Within optB88-vdW, a (10-10) film of TaW6 (about 10 Å thick ({541} on the underlying cubic axes)) is found to have a work function φ of 4.74 eV.

The (110) surface plane of Ti5NbCo4 (P4/mmm) (8.3 Å film) was studied in BEEF-vdW (remark: doubtful), where its work function φ equals 4.25 eV.

The (100) surface plane of CuBiO3 (Pnma) (9.9 Å film) was studied in PBEsol, where its work function φ equals 5.33 eV.

Within LDA, the (100) surface plane of Zr3SnN (Cmcm) (6.9 Å film) is found to have a work function φ of 3.61 eV.

Within BEEF-vdW, the (110) surface plane of ordered Hf1.5Zr0.5Rh (P4/mmm) (9.2 Å film) is found to have a work function φ of 4.00 eV.

Within r2SCAN, the (100) surface plane of MgY4In3 (I4/mmm) (10.5 Å film) is found to have a work function φ of 3.69 eV.

Within r2SCAN+rVV10, the (010) surface plane of Li2PtO3 (C2/m) (13.5 Å film) is found to have a work function φ of 5.31 eV.

The (100) surface plane of LaPdSn2 (Cmcm) (9.0 Å film) was studied in HISS, where its work function φ equals 3.76 eV.

Within LDA, the (001) surface plane of Ta10W (C2/m) (12.3 Å film) is found to have a work function φ of 3.75 eV.

The (11-20) surface of TiNb2N3 (P-6m2) (5.8 Å film) was studied in PBEsol, where its work function φ equals 4.01 eV.

Within rVV10, a two-dimensional crystal of ZrVTe4 (P2/m) (1 layer) is found to have a work function φ of 5.09 eV.

The (110) surface plane of BaAu2 (I41/amd) (6.3 Å film) was studied in vdW-DF, where its work function φ equals 2.43 eV.

Within PBEsol, a thin film exposing the (110) face of ordered CaSnAs0.5P0.5 (about 12 Å thick, with Ba for the outermost Ca) is found to have a work function φ of 2.92 eV.

Within r2SCAN+D3(BJ), a sheet of Nb2TiSe6 (C2/m) (1 layer) is found to have a work function φ of 5.14 eV.

The (001) surface of HfVGe (P4/nmm) (14.4 Å film) was studied in WC, where its work function φ equals 2.99 eV.

Within vdW-DF-cx, the (010) surface plane of InAuNiSn (C2/m) (4.1 Å film) is found to have a work function φ of 4.21 eV.

The (110) surface plane of GaGe2Sb (I-42d) (8.4 Å film) was studied in LDA, where its work function φ equals 4.49 eV.

Within r2SCAN, the (11-20) surface plane of CuZnTe2 (P3m1) (8.3 Å film) is found to have a work function φ of 5.43 eV.

The (001) surface plane of W3GaAl3Ge2 (C2) (6.7 Å film) was studied in r2SCAN, where its work function φ equals 4.31 eV.

Within HSE06, the (001) surface plane of YbNi4P2 (P42/mnm) (8.8 Å film) is found to have a work function φ of 4.13 eV.

The (110) surface plane of CoNiAs (F-43m) (9.5 Å film) was studied in LDA, where its work function φ equals 5.01 eV.

The (100) surface plane of NbMo (P4/nmm) (6.8 Å film) was studied in HSEsol, where its work function φ equals 4.70 eV.

A two-dimensional crystal of TaMoS2Se2 (Pmc21) (4 layers) was studied in r2SCAN+D3(BJ) (remark: doubtful), where its work function φ equals 5.89 eV.

Within PBEsol, the (10-10) surface of Sc4AgIn2Ga (R-3m) (4.2 Å film) is found to have a work function φ of 3.65 eV.

Within r2SCAN, the (110) surface plane of Ti4FePd3 (P4/mmm) (4.0 Å film) (remark: doubtful) is found to have a work function φ of 4.04 eV.

The (110) surface of TiTa4Mo5 (P4/mmm) (9.0 Å film) was studied in HSE06, where its work function φ equals 4.76 eV.

The (100) surface plane of Ag2Al (P4/nmm) (7.1 Å film) was studied in WC, where its work function φ equals 4.05 eV.

A (110) film of PdNi4 (about 9 Å thick ({100} on the underlying cubic axes), with Pt for the outermost Pd) was studied in PBEsol, where its work function φ equals 5.25 eV.

Within PBEsol, the (100) surface plane of IrCo7Ni2 (C2/m) (6.2 Å film) is found to have a work function φ of 4.59 eV.

Within PBEsol, the (010) surface plane of O′3-type Na3SbCo2O6 (4.5 Å film) is found to have a work function φ of 3.31 eV.

The (110) surface plane of Ti3FeIr2 (P4/mmm) (6.2 Å film) was studied in r2SCAN+rVV10, where its work function φ equals 4.35 eV.

The (100) surface plane of Ag2Zn8Ga (C2/m) (6.7 Å film) was studied in r2SCAN, where its work function φ equals 4.42 eV.